Calculated properties

* Mg8RhAg2 in C2/m: r²SCAN absorption of a small sphere in water (400 to 700 nm) 15 μm²/μm³, absorption of a small sphere in water (700 to 1350 nm) 3.7 μm²/μm³
* Sc3CoRu2Ga3 in P-62m: r²SCAN absorption of a small sphere in water (400 to 700 nm) 15 μm²/μm³, absorption of a small sphere in water (700 to 1350 nm) 5.2 μm²/μm³
* Ca2Sn in P6_3/mmc: r²SCAN absorption of a small sphere in water (400 to 700 nm) 15 μm²/μm³, absorption of a small sphere in water (700 to 1350 nm) 1.8 μm²/μm³
* ScNiRu2B in P4/mmm: r²SCAN absorption of a small sphere in water (400 to 700 nm) 11 μm²/μm³, absorption of a small sphere in water (700 to 1350 nm) 4.5 μm²/μm³
* FrAmS2 in R-3m: r²SCAN+rVV10 absorption of a small sphere in water (400 to 700 nm) 6.6 μm²/μm³, absorption of a small sphere in water (700 to 1350 nm) 1.5 μm²/μm³
* Ba2FeInO6 in Fm-3m: r²SCAN+U absorption of a small sphere in water (400 to 700 nm) 13 μm²/μm³, absorption of a small sphere in water (700 to 1350 nm) 14 μm²/μm³
* MgRuIrSb in F-43m: r²SCAN absorption of a small sphere in water (400 to 700 nm) 13 μm²/μm³, absorption of a small sphere in water (700 to 1350 nm) 5.2 μm²/μm³
* Rh2ZnIn in P4/mmm: r²SCAN absorption of a small sphere in water (400 to 700 nm) 18 μm²/μm³, absorption of a small sphere in water (700 to 1350 nm) 6.9 μm²/μm³